## TaMoO4 in P-421m
hybrid DFT (HSE06) results
theoretical bandgap energy: 2.07 eV

## MnVP in P-62m
r2SCAN+rVV10 results
theoretical bandgap energy: 0.00 eV

## Ta4AlKTe4 in P4/m
r2SCAN+rVV10 results
remark: without spin-orbit coupling
theoretical bandgap energy: 0.00 eV

## Cd2HgTe3 in Cc
hybrid DFT (HSE06) results
theoretical bandgap energy: 1.01 eV

## IrHfAgS4 in Imma
DD-r2SCANH with spin-orbit coupling results
theoretical bandgap energy: 1.32 eV

## Zn2HgSi3As6 in C2
evGW0 results
theoretical bandgap energy: 1.61 eV

## AgK in Fm-3m
r2SCAN+rVV10 results
theoretical bandgap energy: 1.03 eV

## Si4Te5Se3 in I-4c2
DFT (r2SCAN) results
theoretical bandgap energy: 1.72 eV